Calculated properties

Task: estimate the r²SCAN+rVV10 result for AgMgF3 (space group No. 62).
Answer: density 5.38 g/cm³, energy above competing phases -12 meV/atom and cohesive energy 4.33 eV/atom